r2SCAN+SOC gives tetragonal TiMnRh2 (P4/mmm, No. 123) (on the lattice of ScMnRh2) a net spin moment of 1.23 Bohr magnetons per atom. HSE gives cubic Cs2TlCrF6 (Fm-3m, No. 225) a net spin moment of 0.30 Bohr magnetons per atom. r²SCAN predicts that tetragonal Ti5Co4Al (P4/mmm, No. 123) (-3% biaxial strain in the (110) plane) (remark: doubtful) has a net spin moment of 0.45 Bohr magnetons per atom. HSE gives cubic MnZnGa4O8 (F-43m, No. 216) (+1% biaxial strain in the (111) plane) a net spin moment of 0.36 Bohr magnetons per atom.